{"compound": "non-crystalline HfO₂ with 6.7 surface OH groups per square nanometer", "system": "reaction Si3H8 → SiH2(SiH3)* + SiH3*, A = 1.19 nm² per cell", "method": "r2SCAN+rVV10", "remark": "not checked against measurements; one patch of a glass that a learned potential made; other bonds change too", "reaction energy (from the separated reactants to the adsorbed products) [eV]": -0.52}
{"compound": "bare Ru(0001)", "system": "reaction C4H11O3Si* + H2O → Si(nBu)(OH)3 + OH* at a full inhibitor layer of butyltrihydroxysilane (bound by Si(nBu)(OH)3 → SiC4H11O3* + ½ H2; 5.1 per nm²), 1.57 nm² cell", "method": "optB88-vdW//r2SCAN+rVV10", "remark": "r2SCAN+rVV10 missed its lab check on layers' densities and losses", "reaction energy (from the separated reactants to the separated products) [eV]": 1.16}